DFT results

orthorhombic V3BO6 (Pnma) by r2SCAN+U → effective hole mass parallel to b 3.3 mₑ, a-axis hole effective mass 3.6 mₑ, m*_h,∥c 8.7 mₑ
orthorhombic Ca7Bi3N2 (Cmmm) by r2SCAN+rVV10 → ω_p 1.90 eV, root mean square (RMS) electron velocity on the Fermi surface 3.10 ×10⁵ m/s, ρ_0λ product 45.7 ×10⁻¹⁶ Ω m², lowest free-carrier plasma energy 1.30 eV, largest principal plasma frequency 2.30 eV, ρ × λ (best axis) 30.4 ×10⁻¹⁶ Ω m²
orthorhombic Mg14NiAlO16 (Pmmm) by r2SCAN+U → principal EFG component V_zz at the Ni site -17.4 ×10²¹ V/m², electric field gradient asymmetry η at the nickel nucleus 0.01, absolute value of eQV_zz/h at the nickel nucleus 68.0 MHz, highest zero-field quadrupole resonance frequency of the Ni nuclei 34.0 MHz, principal EFG component V_zz at the Al site -4.95 ×10²¹ V/m², electric field gradient asymmetry η at the aluminum nucleus 0.45
tetragonal ZrPt9Ga2 (P4/mmm) by r2SCAN → V/N 15.4 A^3/atom